DFT results

m-ZrO2, fluorine–titanium defect pair (F_O–Ti_Zr), charge -1, spin 1, on the O site with 3 Zr at a mean 2.09 Å, about C1 symmetry, nucleus: O with 3 Zr at 2.12 to 2.18 Å and 1 Ti at 2.27 Å, 2.27 Å from the atom with the most spin; DD-PBE0 on HSE06 geometries; isotropic ¹⁷O hyperfine coupling a 1.01 MHz; axial ¹⁷O hyperfine coupling b (A∥ = a + 2b) 0.99 MHz; net spin on the atom (in its Voronoi cell) 0.037 electrons
HfO2 in Pca21, N on O's site next to Zr on Hf's site, charge 0, spin 1/2, on the O site with 3 Hf at a mean 2.10 Å, about C1 symmetry, nucleus: O with 4 Hf at 2.12 to 2.26 Å, 2.8 Å from the atom with the most spin; PBEsol on HSE06 geometries (remark: the electron may be partly the host's own); isotropic ¹⁷O hyperfine coupling a -6.76 MHz; axial ¹⁷O hyperfine coupling b (A∥ = a + 2b) -5.09 MHz; quadrupole coupling eQVzz/h of ¹⁷O -1.05 MHz; net spin on the atom (in its Voronoi cell) 0.032 electrons